| Formula | Functional | E_surf [J/m^2] | Threshold chemical potential for clearing [eV] | Average surface stress τ_avg [N/m] | Absolute chemical potential offset from the nearest phase boundary [eV] |
|---|---|---|---|---|---|
| Al in Si(001) at +2.5% strain under Sb at Δμ = −0.13 eV | r2SCAN meta-GGA | 0.409 | -1.13 | 0.101 | 0.96 |